{"compound": "VW2Si6", "space_group": "No. 69", "method": "DFT-r2SCAN", "calculated band-gap energy [eV]": 0.00}
{"compound": "HgBaAsH", "space_group": "No. 129", "system": "-1% biaxial strain in the (001) plane", "method": "DFT-r2SCAN", "calculated band-gap energy [eV]": 0.00}
{"compound": "SnAg2CuSe4", "space_group": "No. 82", "method": "TASK", "calculated band-gap energy [eV]": 0.00}
{"compound": "BaAgAuF6", "space_group": "C2", "system": "+6.75% shear strain between [001] and [010]", "method": "DFT-r2SCAN", "strain energy [meV/atom]": 0.323, "shear stress component [GPa]": 0.105}